We ran r2SCAN+D3(BJ) on Sc3AsS2Se4 (Cm) and found that its computed band gap is 1.06 eV.